Li₂PbSnS₂Se₂ (P-42₁m, No. 113); DFT-PBEsol; mean atomic volume 24.3 Å3/atom
Y₂ZrIr₃ (P4/mmm, No. 123), +1% equibiaxial strain in (001); LAK (remark: doubtful); D(E) averaged from about 0.2 eV below to about 0.2 eV above E_F 0.502 states/eV per atom